| Formula | Symmetry | System | Functional | Remark | Result |
|---|---|---|---|---|---|
| the reaction SiCl2F2* → SiClF2* + Cl* on Si/Ti-terminated Ti5Si3(0001) | - | - | rev-vdW-DF2 | the program warned about an electronic state; the barrier may be too low, as DFT didn't follow the whole path; it probably has a faster way to split | Si-Cl distance in the transition state (breaking bond) 3.47 Å; magnitude of the transition state's imaginary frequency (rigid slab) 57 cm-1; net Bader charge on the adsorbate in the transition state -1.23 e; zero-point correction to the forward barrier -0.01 eV |
| bare CoSi2(111), ending in a Si-Co-Si trilayer | - | ordered monolayer of the amine C6H7N (R-NH2 → RNH2*, R = phenyl) | r²SCAN+rVV10 on rev-vdW-DF2 geometries | this kind of calculation missed its lab check; at one density or more, not every molecule is bonded to the surface | packing density with the lowest energy per molecule (out of 3.28 and 4.1) 3.28 molecules/nm² |
| gas-phase reaction MoO2(acac)2 + cyclo[NHSiH2NHSiH2] → MoO2(cyclo[NSiH2NHSiH2])(acac) + Hacac | - | second reactant: a molecular model of a silazane ring of two Si; surface modeled: silicon nitride; Hacac: acetylacetone (enol), acac: acetylacetonate | transition-state theory with Eckart tunneling on ωB97M-V//ωB97X-D3(BJ) (ωB97X-V for some structures) | not checked against measurements; a structure keeps a stray imaginary mode | log10 of the rate constant in cm³ molecule⁻¹ s⁻¹ (100 °C, high-pressure limit) -17.2; log10 of the rate constant in cm³ molecule⁻¹ s⁻¹ (200 °C, high-pressure limit) -16.9; log10 of the rate constant in cm³ molecule⁻¹ s⁻¹ (300 °C, high-pressure limit) -16.6; log10 of the rate constant in cm³ molecule⁻¹ s⁻¹ (400 °C, high-pressure limit) -16.4 |
| RuAl(110) with a terrace F coverage of 9.0 nm⁻² | - | etch step *RuF4 + *F → RuF5(g) (the Ru is an adatom, and takes F from the terrace), surface unit cell of 1.00 nm² | RPBE//r²SCAN+rVV10 | not checked against measurements; includes a rearrangement of the surface; its electronic state is in doubt; other bonds change too; r2SCAN+rVV10's magnetism here may be an artefact; the open-shell product is less sure | desorption energy of the gaseous product 3.54 eV |
| GaN(10-10) with each topmost Ga capped by one NH2 and each topmost N by one H | - | etch step *NH + HBr(g) → Br (held as an anion, near the surface but with no covalent bond to it) + *NH-H (HBr splitting its H-Br bond), 0.99 nm² supercell | HSE06-D3(BJ)//r²SCAN+rVV10 | not checked against measurements; a barrierless path may exist; a higher saddle may lie on the way; a lower path may exist; the saddle covers only a later part of the step; the saddle may be that of another motion | transition-state energy (relative to the separated reactants) 0.54 eV; overall barrier (largest rise from any state to a later one) 2.25 eV |
| Si(001) with an overlayer of SiO2 | - | Si atom (bonded to 1 H at 1.60 Å and 3 Si at 2.34 Å; bonded to the added H; 8.1 Å into the Si from the interface) at interstitial H (charge +1; 7.0 Å into the Si from the interface) in a stack | HSE06 ΔSCF | atoms' shifts narrowly missed their lab check; one small model of the interface; the frozen core made Si's shifts 12% too large in test molecules | core-level Si 2p binding-energy shift (relative to the mean line inside the Si without the defect) 1.17 eV |
| P42/nmc tetragonal HfO2:(La,H), La on 6.25% of cation sites, H on 3.12% of anion sites | - | unstressed, disorder represented by a single Hf30La2O62H2 quasirandom cell | r²SCAN+rVV10 | the tetragonal cell is distorted, and is tetragonal only on average | volume per cation site 33.63 Å³ |
| reactant complex of the gas-phase abstraction Mo((CH3)3CN)2(N(CH3)2)2 + OH → Mo(CH3C(CH2)(CH3)N)((CH3)3CN)(N(CH3)2)2 + H2O | - | doublet spin state | PBE0-D3(BJ)//ωB97X-D3(BJ) | not checked against measurements | enthalpy at 298 K relative to the separated reactants -149.1 kJ/mol |
| the gas-phase ligand exchange Sn(CH3)4 + Si2H6 → SnH(CH3)3 + CH3SiH2SiH3 | - | - | r²SCAN-D4//ωB97X-D3(BJ) | not checked against measurements | activation enthalpy at 298 K (from separated reactants, singlet path) 228.9 kJ/mol |
| gas-phase ligand exchange Ru(EtCp)(dmpd) + AlCl3 → Ru(dmpd)Cl + Al(EtCp)Cl2 | - | dmpd: 2,4-dimethylpentadienyl | r²SCAN-D4//ωB97X-D3(BJ) | not checked against measurements | reaction enthalpy at 298 K 181.2 kJ/mol |
| oxygen vacancy in amorphous indium–titanium oxide (In:Ti atomic ratio 5:1) | - | averaged over 5 sites, each O site surrounded by 2 In + 1 Ti, Fermi level at the conduction band minimum, referenced to ½O2 | hybrid DFT (HSE06) | a learned potential made the glass; not checked against measurements; single trapped electrons weren't searched, and may be lower in hybrids | formation energy (charge +2) 2.76 eV |
| TaSi2 | P6222, #180 | Zr dissolved, chemical-potential range limited by precipitation of the pure elements or by vacancies forming spontaneously, without other compounds as competing phases | optB86b-vdW on r²SCAN geometries | the same calculation in r2SCAN missed its lab check; this route is in doubt | equilibrium activation energy of diffusion by Ta vacancies, from its most stable site (Ta-rich) 8.46 eV; equilibrium activation energy of diffusion by Ta vacancies, from its most stable site (Si-rich) 7.10 eV |
| rhombohedral LaAlO3 | R-3c, #167 | O vacancy complexed with a Mg dopant on an Al site (V_O–Mg_Al), minimum-energy configuration at every charge state | hybrid DFT (HSE06) | rough, as the host's stress is far from linear; the supercell may bias an open shell's anisotropy; it may have changed its form; not checked against measurements | change in formation energy at -2% biaxial strain in the (001) plane (charge 0) 146 meV |
| gaseous InCl2(NiPr2) | - | name: dichloro(diisopropylamido)indium | G0W0@ωB97X-D3(BJ)//ωB97X-D3(BJ) | not checked against measurements | binding energy of occupied level 20 (counted from the highest, with levels of like energy grouped) 19.7 eV; binding energy of occupied level 21 (counted from the highest, with levels of like energy grouped) 22.6 eV; binding energy of occupied level 22 (counted from the highest, with levels of like energy grouped) 23.2 eV; binding energy of occupied level 23 (counted from the highest, with levels of like energy grouped) 23.6 eV; binding energy of occupied level 24 (counted from the highest, with levels of like energy grouped) 24.2 eV; binding energy of occupied level 25 (counted from the highest, with levels of like energy grouped) 25.3 eV |
| reaction CH3* → CH2* + H* on Ni-terminated δ-Ni2Si(100) (axes b < a < c) precovered with 7.6 CH3 per nm² | - | 1.05 nm² surface supercell | r²SCAN+rVV10//rev-vdW-DF2 | the same calculation in rev-vdW-DF2 missed its lab check on clean surfaces' barriers; the layer rearranges into a higher form than its reference, and a lower one may exist; the search may have missed a lower arrangement of the layer | activation barrier from the adsorbed reactant 0.62 eV; reverse activation barrier from the separately adsorbed products 0.36 eV; energy of the transition state less that on the clean surface, both relative to the gas 1.16 eV |
| H-terminated Ge(110) (one H per surface Ge atom) | - | etch step (*Ge)(*GeH)2GeF + HF(g) → (*GeH)2GeF2 + *GeH (HF breaking the Ge-Ge back bond), 1.36 nm² supercell | transition-state theory on HSE06-D3(BJ)//r²SCAN+rVV10 | r2SCAN+rVV10 missed its lab check on barriers | log10 of the rate of crossing the barrier in s⁻¹ (from the gas at 1 Torr, per free site, 25 °C) -21.7; log10 of the rate of crossing the barrier in s⁻¹ (from the gas at 1 Torr, per free site, 250 °C) -11.0; log10 of the rate of crossing the barrier in s⁻¹ (from the gas at 1 Torr, per free site, 600 °C) -5.2; log10 of the rate constant of crossing the barrier in s⁻¹ (from the adsorbed state, 25 °C) -18.1; log10 of the rate constant of crossing the barrier in s⁻¹ (from the adsorbed state, 250 °C) -4.9; log10 of the rate constant of crossing the barrier in s⁻¹ (from the adsorbed state, 600 °C) 2.1 |
| alpha-cristobalite SiO2 (101) surface carrying 4.9 × 10¹⁴ single silanols/cm² | - | band of the bend of OH bonded to Si (the higher in wavenumber of 2 such; one mode per cell) at the reacting site after the step Mg-O-H* + Hf(NMe2)4 → Mg-O-Hf(NMe2)3* + HNMe2 (earlier: MgCp2 binds at O-H and loses Cp as CpH, then H2O replaces the grafted group's Cp with OH, releasing CpH), 1.6 nm² supercell | r²SCAN+rVV10 | not checked against measurements; the product may have lower forms | infrared intensity (per cell, field normal to the surface) 26 km/mol |
| amorphous indium gallium oxide with an atomic In:Ga ratio of 1:2 | - | In atom (with a share of the trapped electrons; neighbours O at 2.13, 2.27, 2.31, 2.46 and 2.53 Å; nearest metal Ga at 2.64 Å; 1.68 Å from the defect) at an O vacancy (charge 0; the missing O was bonded to 2 In and 1 Ga; nearest metals Ga at 1.6 Å, In at 1.7 Å, In at 2.7 Å, In at 2.9 Å and Ga at 3.4 Å) | HSE06 on r²SCAN geometries | such values missed their lab check, which had only other elements; a learned potential made the glass | quadrupole coupling C_Q of ¹¹⁵In -414 MHz; field-gradient asymmetry η 0.54 |
| amorphous gallium zinc oxide with an atomic Ga:Zn ratio of 5:1 | - | Ga atom (neighbours O at 1.83, 1.86 and 1.88 Å; H at 1.56 Å; nearest metal Ga at 3.19 Å; 1.56 Å from the defect) at an O vacancy holding one H (charge +1; as H on metal; the missing O was bonded to 3 Ga; nearest metals Ga at 1.7 Å, Ga at 2.3 Å, Ga at 2.5 Å, Ga at 2.9 Å and Ga at 3.3 Å) | r²SCAN ΔSCF | not checked against measurements; a learned potential made the glass; without the cell's charged background, about 0.2 eV higher per unit of positive charge | core-level Ga 2p binding-energy shift (relative to its element's mean in the defect-free film) -0.62 eV |
| Hf at the Σ11 (113)[1-10] symmetric tilt grain boundary in fcc Cu | - | one solute atom per 0.85 nm² | DFT (r2SCAN) | only its sign was checked against measurements | Rice-Wang change in the work of separation per solute atom (negative if embrittling) (solute at its most stable site on either fracture surface) 0.07 eV; change in the work of separation per area (solute at its most stable site on either fracture surface) 0.01 J/m² |
| amorphous Ga-Zn oxide (Ga:Zn = 1:1) | - | O atom (bonded to 3 Ga; 2.56 Å from the defect) at interstitial H (charge -1; as a hydroxyl; nearest metals Zn at 2.5 Å, Ga at 2.6 Å, Ga at 2.6 Å, Zn at 2.7 Å and Zn at 2.9 Å) | DFT (r2SCAN) | such values missed their lab check; a learned potential made the glass; metals trap two of the electrons | quadrupole coupling C_Q of ¹⁷O 6.15 MHz; field-gradient asymmetry η 0.38 |
| B-Nb2O5 | C2/c | interstitial Fe, with the pure elements as reservoirs | r²SCAN with HSE06 band edges | a lower state may be missing; not checked against measurements | formation energy with Fermi level in mid gap -2.69 eV; most stable charge with Fermi level in mid gap 3 e |
| one Nb atom on free-standing monolayer 1T-SnS2 with one S vacancy in the upper face | - | - | HSE06+rVV10 on r²SCAN+rVV10 geometries | not checked against measurements; may not be converged | barrier to pass through the sheet from its deepest site 2.85 eV |
| baddeleyite-type HfO2 | - | Nb dopant on a Hf site complexed with a Ca dopant on a Hf site (Nb_Hf–Ca_Hf), charge 0, spin 1/2, about C1 symmetry, nucleus: Ca with 7 O at 2.21 to 2.40 Å, part of the defect, 2.27 Å from the atom with the most spin | hybrid DFT (HSE06) | this charge is never the stable one; the isotropic part lacks core polarization | principal ⁴³Ca hyperfine value (smallest in size) 0.05 MHz; principal ⁴³Ca hyperfine value (middle in size) 1.49 MHz; principal ⁴³Ca hyperfine value (largest in size) 1.55 MHz |